Calculated properties

* 4H-silicon carbide, Mg_{Si}–C_{Si} pair, one Si(h) and one Si(k) site, total magnetic moment 2 μB in charge state 0 and 1 μB in charge state -1, metastable configuration for charge -1: DD-r2SCAN (remark: the spin is unsure) ε(0/-1) − E_v 0.89 eV, E_c − ε(0/-1) 2.61 eV